Computed values

With r²SCAN+rVV10, we obtain for cubic KBiF6 (space group #206) a lowest optical vibration at Γ of -34 cm⁻¹ and a highest vibration at Γ, with the longitudinal shift of 595 cm⁻¹.

Calculations on monoclinic Ba(SeCN)2 (space group #15) with r²SCAN+rVV10 yield a lowest optical vibration at Γ of -16 cm⁻¹ and a highest vibration at Γ, with the longitudinal shift of 2117 cm⁻¹.

With r²SCAN+rVV10, we obtain for PbGeBr2Cl2 (space group Pm) a lowest optical vibration at Γ of 45 cm⁻¹, a highest vibration at Γ, with the longitudinal shift of 277 cm⁻¹, a total width of the hyperbolic ranges of 173 cm⁻¹ and a lowest polar vibration of 45 cm⁻¹.

Calculations on LiBeF3 (space group R-3) with r²SCAN+rVV10 yield a lowest optical vibration at Γ of 57 cm⁻¹ and a highest vibration at Γ, with the longitudinal shift of 983 cm⁻¹.

With r²SCAN+rVV10, we obtain for monoclinic Pb2SnClF5 (space group #8) a lowest optical vibration at Γ of 29 cm⁻¹, a highest vibration at Γ, with the longitudinal shift of 415 cm⁻¹ and a least principal static permittivity of 18.64.

Calculations on hexagonal LaPd7B2 (space group #187) with PBEsol yield a lowest optical vibration at Γ of -24 cm⁻¹ and a highest vibration at Γ, without the longitudinal shift of 641 cm⁻¹.

With r²SCAN+D4, we obtain for monoclinic BiOI (space group #12) a lowest optical vibration at Γ of 44 cm⁻¹ and a highest vibration at Γ, with the longitudinal shift of 588 cm⁻¹.

With r²SCAN+rVV10, we obtain for hexagonal LiSrP (space group #194) a lowest optical vibration at Γ of 95 cm⁻¹, a highest vibration at Γ, with the longitudinal shift of 452 cm⁻¹ and a mean frequency of the polar vibrations of 149 cm⁻¹.